DFT results

SmNi2P2 (Fmmm), under biaxial strain of +1% in the (001) plane by DFT (PBEsol) => largest Ni–ligand distance in the first coordination shell 2.268 angstrom, lattice strain perpendicular to the (001) planes -0.843 %
GaCuO2 (C2/m) by PBEsol0 => computed VBM–CBM gap 3.16 eV; vs experiment: GaCuO2 (delafossite): optical gap 3.6 eV (direct absorption edge)
La3P2Te (Immm) by HSE06 hybrid DFT (remark: without LO-TO splitting) => highest optical phonon frequency at Γ 257 cm^-1
SrMg2AsBi (P3m1) by r2SCAN meta-GGA => computed E_g (direct) 1.049 eV
CaCdH2O2F2 (Pm) by r2SCAN+D3(BJ) => atomic volume 11.7 Å^3/atom
Ga2Al4PNAs4 (Cm), +1.5% shear strain between [001] and [010] by r2SCAN meta-GGA => energy relative to the unstrained structure 0.804 meV/atom, shearing stress (τ) 0.860 GPa
NbCu5 (F-43m), under an applied pressure of 6 GPa by HSE06 hybrid DFT => electronic density of states near the Fermi level (within about 0.2 eV) 0.358 states/eV per atom
RbLiCd3O4 (Cm), -0.5% uniaxial strain along [010] by MACE-MPA-0 (machine-learned potential) => atomic volume 16.4 Å^3/atom
Sc6O (P-31m), under an applied pressure of 2 GPa by WC => electronic density of states near the Fermi level (within about 0.2 eV) 1.504 states/eV per atom
LiO2Cl (Cmcm), under an applied pressure of 2 GPa by G0W0+BSE => binding energy of the lowest zero-momentum exciton 3.005 eV, BSE refractive index at 589 nm 1.641
ordered Sc1.5Ga0.5YN3 (P-6m2) by rev-vdW-DF2 => E_f -1.56 eV per atom
ordered In0.2Ga0.8N (I-4) by DFT (PBEsol) (remark: without LO-TO splitting) => highest optical phonon frequency at Γ 649 cm^-1
CdZn3Te4 (R3m), +4.5% uniaxial strain along [11-20], other dimensions held by PBE0 => computed E_g (direct) 2.321 eV
LaYCuGe (Amm2) by optB86b-vdW => atomic volume 24.0 Å^3/atom
VMo2W3 (P4/mmm), on the lattice of VNb2W3 by HSE06 hybrid DFT => computed VBM–CBM gap 0.00 eV
ordered Cd0.25Hg0.25Zn0.5Te (Cm), -1% [100] uniaxial strain by Stillinger-Weber (force field) => atomic volume 30.9 Å^3/atom
KO (C2/m) by DFT (PBEsol) => computed VBM–CBM gap 2.16 eV
HfNbMn2 (P4/mmm) by PET-OMat-S (machine-learned potential) => lowest Γ-point phonon frequency excluding acoustic modes (imaginary reported as negative) 93.43 cm^-1
K2TeCl4I2 (I4/m) by r2SCAN-L => conduction-band effective mass 0.75 m₀
ordered PtNiGe0.5Si0.5 (P4mm) by r2SCAN meta-GGA => basal-plane resistivity due to electron-phonon scattering at 300 K 9.792 μΩ-cm, phonon-induced electrical resistivity in the c direction at 300 K 12.59 μΩ-cm, electron-phonon coupling parameter 0.115, mean free path l_e of conduction electrons at 300 K 28.20 nm
CdSn2I4Br2 (C2/m) by rVV10 => atomic volume 37.6 Å^3/atom
TaW2Ti (Pm) by DFT (PBEsol) => bulk elastic modulus 234 GPa
IrPd2NiGe2 (P-4m2) by DFT (PBEsol) => E_f -0.42 eV per atom
ordered Sc0.875In0.125N (Cmmm) by DFT-LDA (remark: doubtful: it includes the strain energy of another functional's geometry) => E_f -2.00 eV per atom